Cl4 O1 Re1 [I4] | r2SCAN+rVV10 | G 8 GPa | Young's modulus E 21 GPa
Fe2 Pd3 Zn1 [Cmmm] | r²SCAN | G 63 GPa | Young's modulus E 168 GPa